compound & symmetry & method & mean intraband plasma frequency [eV] \\
\hline
YSe$_2$S & Cmcm & r2SCAN+rVV10, from the Fermi surface & 7.11 \\
Zn3Al & R-3m & r2SCAN, from the Fermi surface & 10.00 \\
A15 Nb3Si & Pm-3n & r2SCAN, from the Fermi surface & 3.94 \\
Al$_4$Si & R-3m & r2SCAN, from the Fermi surface & 11.11 \\
Mo$_2$Pt & Cmcm & r2SCAN, from the Fermi surface & 4.54 \\
LaTe$_3$ (lanthanum tritelluride) & Cmcm & r2SCAN+rVV10, from the Fermi surface & 5.77 \\
TiTaS$_4$ & P2/m & r2SCAN+rVV10, from the Fermi surface & 3.55 \\
Sc$_2$PdGa$_8$ & P4/mmm & r2SCAN, from the Fermi surface & 5.38 \\
TiWC$_2$ & R-3m & r2SCAN, from the Fermi surface & 5.69 \\
Mg$_2$IrSn & P6$_3$/mmc & r2SCAN, from the Fermi surface & 4.83 \\
Li$_5$Ir$_4$H & P6$_3$/mmc & r2SCAN+rVV10, from the Fermi surface & 6.91 \\
La$_2$Rh$_3$Ga$_9$ & Cmcm & r2SCAN, from the Fermi surface & 2.93 \\
NaSnS$_2$ & R-3m & r2SCAN+rVV10, from the Fermi surface & 3.10 \\
Mg$_4$NiSb & Cmce & r2SCAN, from the Fermi surface & 4.17 \\
AgTe$_3$ & R-3m & r2SCAN+rVV10, from the Fermi surface & 6.70 \\
LaTiN$_2$ & Pmmn & r2SCAN, from the Fermi surface & 3.60 \\
Hg$_3$Cd$_3$In & I4mm & r2SCAN, from the Fermi surface & 7.22 \\
NdSbTe$_4$ & P4/nmm & r2SCAN, from the Fermi surface & 6.64 \\
PtGa$_4$ & Im-3m & r2SCAN, from the Fermi surface & 7.79 \\
YMg2 & Fd-3m & r2SCAN, from the Fermi surface & 3.77 \\
LiPt2Al4 & P4/mmm & r2SCAN, from the Fermi surface & 7.24 \\
MoN & Pm-3m & r2SCAN, from the Fermi surface & 5.29 \\
GaGe2 & I41/amd & r2SCAN, from the Fermi surface & 4.66 \\
Zr$_3$TaC$_4$ & Cmmm & r2SCAN, from the Fermi surface & 5.22 \\
Zn$_{19}$Ta$_{14}$Te$_{18}$S$_4$ & P-4m2 & r2SCAN, from the Fermi surface & 1.70 \\
PdAu$_3$H & R-3m & r2SCAN, from the Fermi surface & 7.67 \\
IrSb & P6$_3$/mmc & r2SCAN, from the Fermi surface & 6.65 \\
Ba2CdTaO6 & Fm-3m & r2SCAN, from the Fermi surface & 2.93 \\
Bi$_3$TeO$_7$ & C222$_1$ & r2SCAN, from the Fermi surface & 1.39 \\
ZrTa$_2$S$_6$ & C2/m & r2SCAN+rVV10, from the Fermi surface & 3.66 \\
ThNi$_2$Sn$_2$ & P4/nmm & r2SCAN+rVV10, from the Fermi surface & 4.22 \\
HfBeB & P-6m2 & r2SCAN+rVV10, from the Fermi surface & 6.12 \\